LuB4 (P4/mbm), r2SCAN-relaxed structure
functional: r2SCAN with spin–orbit coupling + Boltzmann transport with a constant relaxation time
remark: the same calculation in r2SCAN missed its lab check on Hall coefficients for a constant mean free path; so anisotropic that a polycrystal's value can lie far from the mean
normal Hall coefficient at 295 K (low field along a, negative for n-type conduction): -3.52 ×10⁻¹⁰ m³/C
normal Hall coefficient at 295 K in a weak magnetic field parallel to c (negative for n-type conduction): -14.6 ×10⁻¹⁰ m³/C
ordinary Hall coefficient R0 in the weak-field limit at 295 K, averaged over directions (negative for electron-like carriers): -7.22 ×10⁻¹⁰ m³/C

electron-induced loss of a singly charged hydrogen cation from gas-phase TaH5 leaving neutral TaH4 and 2 free electrons
functional: ωB97M-V//ωB97X-D3(BJ)
remark: not checked against measurements
thermochemical onset at 0 K: 16.08 eV

interstitial C inside the layer in free-standing monolayer InSe
functional: r2SCAN+rVV10
remark: the same atoms are lower as another defect; not checked against measurements
binding energy of the free neutral atom to the sheet (positive if bound): 3.01 eV

Nb2N (P-31m), niobium-site cobalt
functional: optB86b-vdW on r2SCAN geometries
remark: not checked against measurements
E_sol(Co), μ_Co = E_bulk(Co), μ_Nb = E_bulk(Nb): 2.42 eV

gaseous V(SH)2, name: bis(sulfanyl)vanadium
functional: r2SCAN-D4//ωB97X-D3(BJ)
remark: not checked against measurements
ionisation energy (vertical): 8.39 eV
adiabatic ionization potential: 7.76 eV
EA_v: 1.63 eV
adiabatic electron affinity (EA_a): 1.67 eV
first VDE of the corresponding monoanion: 1.77 eV

bare Mo(110), surface Mo atom (bonded to 10 Mo, and to F of the adsorbate; level with the adsorbate-free surface's top heavy atom; one of 6 alike) beside reacted NF3 (split into N (on Mo) and 3 × F (on Mo)), coverage 0.89 per nm²
functional: r2SCAN+rVV10
remark: other products may be lower
minimum Mo–Mo bond length: 2.63 Å
maximum bond distance r_max(Mo–Mo): 3.15 Å
Mo–F bond length to the adsorbate: 2.12 Å

second transition state in the aqueous cleavage of the Si-H bond of SiHF2-H by HF2⁻, 3 further explicit waters, etchant at 1 mol/L, associative path; at this point: Si-F forms and H transfer
functional: B3LYP-D4/C-PCM
d(Si–H) for the bond to the leaving group: 1.491 Å
magnitude of the imaginary wavenumber: 204 cm^-1
length of the forming Si–F bond: 2.218 Å
∠(incoming group···central atom–leaving group): 81 °

PtSi (Pnma)
functional: RPBE on rescaled r2SCAN geometries
remark: not checked against measurements
bulk ballistic G/A along [010] (T = 300 K): 0.425 ×10¹⁵ S/m²

AlI* + H* -> Al* + HI* on IrAl(110) (Al/Ir termination)
functional: r2SCAN+rVV10//rev-vdW-DF2
remark: this method puts whole depositions too far uphill
ΔEr (each adsorbed species calculated separately): 2.21 eV

Al(C2H5)(acetylacetonato) adsorbate on Al/Rh-terminated RhAl(110), acac: acetylacetonate
functional: rev-vdW-DF2
net QTAIM charge on the adsorbate: -0.51 e
ΔΦ (after minus before adsorption) at one adsorbate per 1.77 nm²: -0.47 eV
highest harmonic vibrational frequency of the adsorbate: 3035 cm^-1

MgO (Fm-3m), In on Mg's site next to a vacancy of Mg, in the lowest form on its migration path
functional: PBEsol
remark: a rival form or path lies close; not checked against measurements
relaxation volume (charge state -1, electron reservoir at the VBM): 8.1 Å³
trace of the relaxation volume tensor for q = -1, EF at the CBM: -1.7 Å³

gas-phase dissociative electron attachment e⁻ + ReO2(OMe) → ReO(OMe)⁻ + O
functional: r2SCAN-D4//ωB97X-D3(BJ)
remark: not checked against measurements
thermochemical onset at 0 K: 5.68 eV

amorphous InGaZnO4 of low density (5.53 g/cm³), In atom (with a share of the trapped electrons; neighbours O at 2.06, 2.11 and 2.14 Å; nearest metal In at 2.87 Å; 2.76 Å from the defect) at an O vacancy (charge 0; the missing O was bonded to 3 In and 1 Ga; nearest metals In at 2.2 Å, Ga at 2.2 Å, In at 2.4 Å, In at 2.8 Å and In at 3.0 Å)
functional: LAK ΔSCF on r2SCAN geometries
remark: not checked against measurements; a learned potential made the glass
ΔEB(In 3d) with respect to the pristine-film In average: 0.01 eV

SiH4(ads) → SiH3(ads) + H(ads) on Ru(0001) at a Si precoverage of 11.8 nm⁻², cell cross-section 1.02 nm^2
functional: RPBE//rev-vdW-DF2
remark: the surface itself rearranges; the layer rearranges into a lower form than its reference; the layer has a lower arrangement that the search missed
Ea,rev (from separately adsorbed products): 1.68 eV

gaseous SiMe3(OCH2CF3), name: trimethyl(2,2,2-trifluoroethoxy)silane
functional: ωB97M-V without VV10//ωB97X-D3(BJ)
permanent dipole moment: 2.25 D

Zn-Hf co-doped wurtzite GaN with 8.33% Zn and 8.33% Hf on the cation sites, (0001) growth plane, 0% biaxial strain, one quasi-random Ga40Zn4Hf4N48 simulation cell, free of domain walls
functional: PBEsol
remark: not checked against measurements
e33: 1.15 C/m2
e31: -0.50 C/m2
e15: -0.28 C/m2
effective thin-film piezoelectric coefficient e31,f: -0.87 C/m2

hydrogen interstitial (H_i) in a-In-Ga-Zn-O with In:Ga:Zn = 1:1:2, 162-atom supercell, sample 4
functional: HSE06 (relaxed in HSE06)
remark: a learned potential made the glass; not checked against measurements; the RPA puts such levels lower in energy
(+1/-1) transition level below the conduction band minimum (most stable site for each charge state, hydride only for charge -1): -0.87 eV
EC − ε(+1/-1) with each charge state at its lowest-energy site: -0.42 eV

single Ir adatom on F-terminated Si(111) (one F per surface Si atom)
functional: transition-state theory on PBEsol with r2SCAN+rVV10's prefactor
remark: the same calculation in r2SCAN+rVV10 missed its lab check on barriers; it lies within the top layers, so is no ordinary adatom; an idealized termination
single-path hopping rate in the most favourable direction at 25 °C: 3.9e-26 s⁻¹
single-path hopping rate in the most favourable direction at 100 °C: 1.5e-18 s⁻¹
single-path hopping rate in the most favourable direction at 250 °C: 6.2e-10 s⁻¹
single-path hopping rate in the most favourable direction at 400 °C: 3.8e-05 s⁻¹

clean (100)-oriented TiN surface, reaction Ru(tmm)(CO)3 → Ru(tmm)(CO)2* + CO* (Ru(tmm)(CO)3 = tricarbonyl(trimethylenemethane)ruthenium) at a full inhibitor layer of ethanethiol (bound by EtSH → C2H5S* + ½ H2; 5.0 per nm²), less one molecule per cell,, 1.78 nm² supercell, gas pressure 10 Pa
functional: transition-state theory on r2SCAN+rVV10
remark: not checked against measurements; a higher saddle may lie on the way; from a constrained structure, not a true saddle; with estimated vibrations
log10 of the site-normalised net rate (s⁻¹) at 150 °C, parallel reactions not considered: -17.9
log10 of the site-normalised net rate (s⁻¹) at 250 °C, parallel reactions not considered: -14.9
log10 of the site-normalised net rate (s⁻¹) at 350 °C, parallel reactions not considered: -12.9

e + SiClBr2 → Cl + SiBr2+ + 2e (dissociative ionization, gas phase)
functional: PBE0-D3(BJ)//ωB97X-D3(BJ)
remark: not checked against measurements
thermochemical onset at 0 K: 12.11 eV

isolated system of one neutral krypton atom and one neutral lead atom, lowest electronic state found, positive when Pb carries the partial positive charge
functional: scalar-relativistic r2SCAN
dipole moment at a separation of 0.8 Å: -4.07 D
dipole moment at a separation of 0.9 Å: -3.64 D
dipole moment at a separation of 1 Å: -3.55 D
dipole moment at a separation of 1.1 Å: -3.69 D
dipole moment at a separation of 1.2 Å: -3.97 D
dipole moment at a separation of 1.3 Å: -4.29 D

Cu (Fm-3m), solute element Mo at the (111)-oriented free surface, unreconstructed stepped (332) surface, 11.7 Å wide terraces, close-packed B steps with triangular microfacets, one first-layer Cu at the step bottom replaced by Mo every 7.6 Å along the step
functional: r2SCAN+rVV10 on rescaled PBEsol geometries
remark: relaxed with another moment than this method's; a lower electronic state may be missing
atomic magnetic moment of molybdenum: 0.9 Bohr magnetons

the gas-phase reaction SiCl3(NHEt) → SiHCl3 + HN=CHMe
functional: transition-state theory on r2SCAN-D4//PBE0-D3(BJ)
remark: not checked against measurements
log10(k∞/s⁻¹) at 200 °C: -18.3
log10(k∞/s⁻¹) at 300 °C: -12.9
log10(k∞/s⁻¹) at 400 °C: -9.0

(0001)-oriented β-Si3N4 with surface concentrations of 6.0 × 10¹⁴ NH2/cm² and 6.0 × 10¹⁴ NH/cm², C atom (in C7H13N2Zr; bonded to H, 2 C and Zr; one of 5 alike) of the adsorbed product of the step N-Zr(C5H5)(NMe2)2* + NH3 → N-Zr(C5H5)(NH2)(NMe2)* + HNMe2 (earlier: ZrCp(NMe2)3 binds at N-H and loses NMe2 as HNMe2), coverage 0.67 × 10¹⁴ cm⁻²
functional: HSE06 ΔSCF on r2SCAN+rVV10 geometries
remark: its lab check passed, but had no case like this; the product may have lower forms
C 1s XPS peak position on a binding-energy scale zeroed at the adsorbate-free surface's vacuum level and calibrated with one measured line: 289.01 eV

GaP (F-43m), Sn_P at the (111) intrinsic stacking fault, defect charge of -1
functional: r2SCAN (VASP)
tin Bader net charge at the nearest site to the fault plane: -0.1 e
d_min(Sn–Ga) at the site closest to the fault plane: 2.506 Å
distance of the Sn atom from its nominal position when occupying the site nearest the fault plane: 0.02 Å
Bader charge of Sn far from the fault: -0.1 e
shortest Sn–Ga bond length far from the fault: 2.499 Å
off-center displacement of Sn far from the fault: 0.00 Å

bcc Mo(110) / 7.1 O atoms per nm² / bcc W(110) junction, bottom-to-top order, ≤0.3% strain, close-packed directions aligned
functional: LAK + Landauer transport
remark: the same calculation in r2SCAN missed its lab check on sharp joins of pure metals; an idealized interface
specific resistance (resistance × area): 1.32 fΩ m²
mean electron reflection probability for incidence from the lower Mo: 63.9 %
average electron reflection coefficient, incident from the top W: 42.5 %
areal Landauer conductance: 0.4026 ×10¹⁵ S/m²

InP, indium-site beryllium, q = -1, without phonon-carrier scattering
functional: HSE06 (partly with r2SCAN force constants) + T-matrix and Boltzmann transport
remark: the same calculation in r2SCAN missed its lab check on dopants that give free carriers; the defect's scattering is probably a little low
defect concentration nd that lowers κL by 10% at room temperature: 6e+18 per cm³
defect concentration nd that lowers κL by 50% at room temperature: 8.3e+19 per cm³

isolated system of one neutral iron atom and one neutral iridium atom, lowest state found, referenced to the free atoms
functional: scalar-relativistic Hartree-Fock
remark: not checked against measurements
interatomic potential at 0.7 Å: 723.6 eV
interatomic potential at 0.8 Å: 407.6 eV
interatomic potential at 0.9 Å: 238.5 eV

amorphous Al2O3 with 7.2 OH/nm², HCOOH adsorbed, simulation cell cross-section 1.11 nm²
functional: transition-state theory on rev-vdW-DF2//r2SCAN+rVV10
remark: not checked against measurements; includes a surface proton's move; one patch of a glass that a learned potential made; the slab has a lower form
Arrhenius parameter Ea of molecular desorption at 250 °C: 1.09 eV
log10 of the rate coefficient for molecular desorption in s⁻¹ at 150 °C: 4.6
log10 of the rate coefficient for molecular desorption in s⁻¹ at 250 °C: 7.1
log10 of the rate coefficient for molecular desorption in s⁻¹ at 350 °C: 8.8
log10 of the rate coefficient for molecular desorption in s⁻¹ at 450 °C: 10.0

originally bare (010) face of alpha-MoO3 with 0.8 oxygen atoms removed per square nanometer and 2 F put in place of each, reaction O(surface) + F2(g) → 2 F(surface) + 1/2 O2(g), 1.29 nm^2 surface supercell
functional: r2SCAN+rVV10
remark: not checked against measurements; the slab may be too thin
cumulative average reaction energy up to this coverage, starting from zero: -3.14 eV

Sm-type Li, (11-20) single crystal, transport along [1-100], fully diffuse surface scattering (p = 0)
functional: r2SCAN + a Boltzmann size-effect model
film resistivity ρ at t = 5 nm, T = 295 K: 20.4 micro-ohm cm
film resistivity ρ at t = 10 nm, T = 295 K: 14.8 micro-ohm cm
film resistivity ρ at t = 20 nm, T = 295 K: 11.8 micro-ohm cm

amorphous In-Ga-Zn oxide (In:Ga:Zn = 1:3:2), Ga atom (with a share of the trapped electrons; neighbours O at 1.94, 1.97 and 1.98 Å; nearest metal Zn at 2.46 Å; 1.47 Å from the defect) at an O vacancy (charge 0; the missing O was bonded to 1 In, 1 Ga and 2 Zn; nearest metals Ga at 1.5 Å, Zn at 1.5 Å, Zn at 2.3 Å, In at 2.7 Å and Ga at 3.4 Å)
functional: r2SCAN
remark: such values missed their lab check; a learned potential made the glass
⁷¹Ga quadrupolar coupling constant C_Q: -26.1 MHz
quadrupole asymmetry parameter η: 0.43